Q: What does transition-state theory on HSE06-D3(BJ)//r2SCAN+rVV10 (no better than guessing on published processes) give for the initial uptake of HfCl4 after the inhibitor acetylacetone (enol) (100 Pa; a full layer wherever it stays) on a-Si3N4 with 4.3×10¹⁴ cm⁻² NH2 and 4.3×10¹⁴ cm⁻² NH versus a-SiO2 with 4.1×10¹⁴ cm⁻² OH (precursor supplied at 10 Pa) (remark: r2SCAN+rVV10 missed its lab check on sticking probabilities; first steps on ideal surfaces, not a film's selectivity; one patch of a glass that a learned potential made; the slab has a lower form; this approach missed its lab check on selectivity; uptake on Si3N4 may be too high)?
A: The log10[uptake rate on Si3N4 / uptake rate on SiO2] at 150 °C is 0.0, the log10[uptake rate on Si3N4 / uptake rate on SiO2] at 250 °C is 0.0 and the log10[uptake rate on Si3N4 / uptake rate on SiO2] at 350 °C is 0.0.